When MoCl5 adsorbed on a full inhibitor layer of benzaldehyde (bound by benzaldehyde → C7H5O* + ½ H2; 2.0 per nm²) on bare Mo(110) (1.54 nm² cell) is calculated with rev-vdW-DF2//r2SCAN+rVV10 (remark: not checked against measurements), the molecular adsorption energy, E(surface + molecule) − E(surface) − E(molecule) is -2.28 eV.

When orthorhombic Y₂ReC₂ (space group Pnma) (r2SCAN-relaxed structure, b < a < c) is calculated with DFT (r2SCAN), the ρ₀λ product along a (constant mean free path approximation) is 19.4 ×10⁻¹⁶ Ω m², the (ρ₀λ)_b, constant mean free path is 28.4 ×10⁻¹⁶ Ω m², the c-axis ρ₀λ figure of merit in the constant-mean-free-path approximation is 34.4 ×10⁻¹⁶ Ω m² and the ρ·λ (constant-MFP model, with ρ taken as 3/Tr σ) is 25.9 ×10⁻¹⁶ Ω m².

When gaseous ZrCl3I (name: trichloroiodozirconium) is calculated with ωB97M-V//ωB97X-D3(BJ), the change in cation energy upon geometry optimization from the neutral structure is -0.44 eV and the energy change of the anion on relaxation from the neutral geometry is -0.50 eV.

When an O atom (bonded to 2 In and 1 Ga; 2.52 Å from the defect) at an O vacancy holding one H (charge +1; as H on metal; the missing O was bonded to 2 In and 2 Ga; nearest metals Ga at 1.8 Å, In at 2.1 Å, Ga at 2.3 Å, In at 2.5 Å and In at 3.6 Å) in a-InGaZnO₄ (cooling rate 270 K/ps) is calculated with HSE06 on r2SCAN geometries (remark: such values missed their lab check; a learned potential made the glass), the NQCC C_Q for ¹⁷O is 5.60 MHz.

When Ag_Co at the Σ11 (113)[11̄0] symmetric tilt grain boundary in CaF2-type CoSi₂ (substitutional at a Co site 0.6 Å from the GB plane, one solute per 0.94 nm²) is calculated with DFT (r2SCAN) (remark: not checked against measurements), the energy of the segregated solute minus that of the solute on a substitutional site in bulk CoSi₂ is -0.52 eV.

When the gas-phase dissociative electron attachment e⁻ + InCl2(NEt2) → InCl2⁻ + NEt2 is calculated with ωB97M-V//ωB97X-D3(BJ) (remark: not checked against measurements), the reaction threshold energy from thermochemistry at 0 K is -0.93 eV.

We ran DFT (r2SCAN) on an In atom (bonded to 6 O; 2.57 Å from the defect) at interstitial H (charge +1; as a hydroxyl; nearest metals In at 2.5 Å, In at 2.6 Å, In at 2.8 Å, In at 2.9 Å and In at 2.9 Å) in amorphous indium gallium zinc oxide with an atomic ratio of In:Ga:Zn = 10:1:1 (remark: not checked against measurements; a learned potential made the glass; the structure isn't a minimum in HSE06; includes a lasting rearrangement of the glass; without the cell's charged background, about 0.2 eV higher per unit of positive charge; with the core hole its sign may differ) and found that its initial-state chemical shift of the In 1s binding energy from its mean in the defect-free film is 0.05 eV and its In 1s binding energy shift in the initial-state approximation, relative to the same atom without the defect is 0.02 eV.

When vacancy-compensated B-doped Hf₀.₅Zr₀.₅O₂ (monoclinic, P21/c) with 12.5% B on cation sites and 3.12% vacancies on O sites (fully relaxed Hf₁₄Zr₁₄B₄O₆₂ supercell, one special quasi-random structure) is calculated with DFT-LDA (remark: not checked against measurements), the pseudocubic short-axis length is 5.081 Å, the median of the three pseudocubic lattice parameters is 5.109 Å and the length of the longest pseudocubic cell edge is 5.233 Å.